Computed values

Crystal  Symmetry  Method  Result
BaLaAlTiO6  R3m  r²SCAN  bulk modulus 189 GPa
monoclinic K₂Au₂P₂Se₆  #12  optB86b-vdW  formation energy -0.45 eV/atom